compound  symmetry  case  method  remark  result
monoclinic ZrO<sub>2</sub>  P2<sub>1</sub>/c  substitutional Rh impurity at the Zr site (Rh<sub>Zr</sub>), M<sub>tot</sub> = 1 μ_B at q = -4, M<sub>tot</sub> = 0 μ_B at q = -5, metastable state at q = -4  HISS  one charge is never the lowest (negative U); it has rearranged away from the named sites; a lower electronic state was found; the host also self-traps holes; such values missed their lab check  vertical emission energy for radiative hole capture at charge state -5 4.21 eV
4H-SiC  -  interstitial Co (Co<sub>i</sub>), M<sub>tot</sub> = 2 μ_B at q = +1, M<sub>tot</sub> = 1 μ_B at q = 0, metastable state at q = +1  DFT-HSE06  one charge is never the lowest (negative U); such energies were too low in their lab check  vertical optical emission energy, conduction band to defect, charge +1 before capture 1.15 eV; vertical optical transition energy for electron ionization at q = 0 2.07 eV; vertical emission energy for radiative hole capture at charge state 0 1.07 eV; vertical valence-band-to-defect transition energy, initial charge +1 1.99 eV
wurtzite GaN  P63mc  interstitial W, net spin 0 μB at charge +4 and 1 μB at charge +3, in a metastable form at charge +3  DD-r2SCAN  such values missed their lab check  vertical optical emission energy, conduction band to defect, charge +4 before capture 1.17 eV; vertical optical transition energy for electron ionization at q = +3 3.07 eV; vertical emission energy for radiative hole capture at charge state +3 0.62 eV; vertical valence-band-to-defect transition energy, initial charge +4 2.52 eV
HfZrO4  Pc  Pt on Hf's site, net spin 1 μB at charge -5 and 0 μB at charge -6  DD-r2SCAN  it has rearranged away from the named sites; one charge is never the lowest (negative U); an unsure charge correction; such values missed their lab check  vertical optical emission energy, conduction band to defect, charge -5 before capture 0.61 eV; vertical optical transition energy for electron ionization at q = -6 2.78 eV
monoclinic HfO<sub>2</sub>  P2<sub>1</sub>/c  substitutional P impurity at the O site (P<sub>O</sub>), 4-fold Hf-coordinated O site, mean distance 2.20 Å, total magnetic moment 0 μB for q = +3 and 1 μB for q = +2, metastable configuration for q = +2  HISS  it has rearranged away from the named sites; one charge is never the lowest (negative U); the host also self-traps holes; such values missed their lab check  vertical emission energy for radiative hole capture at charge state +2 3.90 eV; vertical valence-band-to-defect transition energy, initial charge +3 6.29 eV
β-Si<sub>3</sub>N<sub>4</sub>  P6<sub>3</sub>/m  Mg–vacancy complex (Mg<sub>Si</sub>–V<sub>N</sub>), N site in a shell of 3 Si, mean radius 1.74 Å, charge states -2 and -3 with net moments of 1 μB and 0 μB respectively  DD-r2SCAN  the pair isn't bound at some charges; such values missed their lab check  vertical optical emission energy, conduction band to defect, charge -2 before capture 0.54 eV; vertical optical transition energy for electron ionization at q = -3 2.23 eV; vertical emission energy for radiative hole capture at charge state -3 4.72 eV; vertical valence-band-to-defect transition energy, initial charge -2 6.41 eV
hafnon (HfSiO<sub>4</sub>)  -  Si monovacancy (V<sub>Si</sub>), M<sub>tot</sub> = 1 μ_B at q = -1, M<sub>tot</sub> = 2 μ_B at q = -2, metastable state at q = -1  DFT-r2SCAN  may be a broken-symmetry spin state; one charge is never the lowest (negative U); the spin is unsure; such energies were too low in their lab check  vertical optical emission energy, conduction band to defect, charge -1 before capture 3.59 eV; vertical optical transition energy for electron ionization at q = -2 5.49 eV; vertical emission energy for radiative hole capture at charge state -2 0.50 eV; vertical valence-band-to-defect transition energy, initial charge -1 2.40 eV
alpha-quartz SiO<sub>2</sub>  -  substitutional Hg impurity at the Si site (Hg<sub>Si</sub>), M<sub>tot</sub> = 1 μ_B at q = -1, M<sub>tot</sub> = 0 μ_B at q = -2, metastable state at q = -2  HISS  such values missed their lab check  vertical optical emission energy, conduction band to defect, charge -1 before capture 3.51 eV; vertical optical transition energy for electron ionization at q = -2 5.48 eV; vertical emission energy for radiative hole capture at charge state -2 3.49 eV; vertical valence-band-to-defect transition energy, initial charge -1 5.47 eV
zinc-blende SiGe  F-43m  Ta on Si's site, an ordered alloy, net spin 0 μB at charge +1 and 1 μB at charge 0, in a metastable form at charge +1  DFT-HSE06  such energies were too low in their lab check  vertical optical emission energy, conduction band to defect, charge +1 before capture 0.96 eV; vertical optical transition energy for electron ionization at q = 0 1.03 eV; vertical emission energy for radiative hole capture at charge state 0 0.07 eV; vertical valence-band-to-defect transition energy, initial charge +1 0.13 eV
beta-Ga2O3  C2/m  Li on Ga's site, on the Ga site with 6 O neighbours at a mean 2.00 Å, net spin 1 μB at charge -1 and 0 μB at charge -2, in a metastable form at charge -1  DFT-r2SCAN  the host also self-traps holes; such energies were too low in their lab check  vertical emission energy for radiative hole capture at charge state -2 0.30 eV; vertical valence-band-to-defect transition energy, initial charge -1 1.38 eV
Si  -  interstitial Re (Re<sub>i</sub>), total magnetic moment 1 μB for q = 0 and 2 μB for q = -1  DFT-r2SCAN  the spin is unsure; such energies were too low in their lab check  vertical emission energy for radiative hole capture at charge state -1 0.74 eV
Ge  -  Au at a substitutional site (Au<sub>Ge</sub>), total magnetic moment 1 μB for q = 0 and 0 μB for q = -1  DFT-HSE06  the spin is unsure; such energies were too low in their lab check  vertical optical emission energy, conduction band to defect, charge 0 before capture 0.49 eV; vertical optical transition energy for electron ionization at q = -1 0.61 eV; vertical emission energy for radiative hole capture at charge state -1 0.18 eV; vertical valence-band-to-defect transition energy, initial charge 0 0.30 eV
alpha-Al2O3  R-3c  Ir on Al's site, net spin 3 μB at charge +3 and 2 μB at charge +2  HISS  such values missed their lab check  vertical optical emission energy, conduction band to defect, charge +3 before capture 7.91 eV; vertical valence-band-to-defect transition energy, initial charge +3 1.53 eV
AlN  -  interstitial C (C<sub>i</sub>), M<sub>tot</sub> = 1 μ_B at q = -1, M<sub>tot</sub> = 0 μ_B at q = -2, metastable state at q = -1  DFT-HSE06  such energies were too low in their lab check  vertical optical emission energy, conduction band to defect, charge -1 before capture 0.36 eV; vertical optical transition energy for electron ionization at q = -2 2.25 eV; vertical emission energy for radiative hole capture at charge state -2 3.35 eV; vertical valence-band-to-defect transition energy, initial charge -1 5.24 eV
InGaZnO<sub>4</sub>  P2/m  substitutional Os impurity at the Ga site (Os<sub>Ga</sub>), cation-ordered structure, total magnetic moment 1 μB for q = +2 and 0 μB for q = +1  DFT-HSE06  the spin is unsure; such energies were too low in their lab check  vertical optical emission energy, conduction band to defect, charge +2 before capture 0.12 eV; vertical optical transition energy for electron ionization at q = +1 1.96 eV; vertical emission energy for radiative hole capture at charge state +1 1.06 eV; vertical valence-band-to-defect transition energy, initial charge +2 2.90 eV
zinc-blende GaP  F-43m  Au on Ga's site, net spin 1 μB at charge -1 and 0 μB at charge -2  HISS  such values missed their lab check  vertical optical emission energy, conduction band to defect, charge -1 before capture 1.20 eV; vertical optical transition energy for electron ionization at q = -2 1.53 eV; vertical emission energy for radiative hole capture at charge state -2 1.02 eV; vertical valence-band-to-defect transition energy, initial charge -1 1.34 eV